[MACE-MPA-0 (machine-learned potential)] Sc6O [P-31m]: volume = 20.7 Å³ per atom
[SevenNet-l3i5 (machine-learned potential)] BiIn2Cu2Co2Sb [P1], P1 ordering, 50% unlike pairs: energy relative to the Pm order = -6.767 meV/atom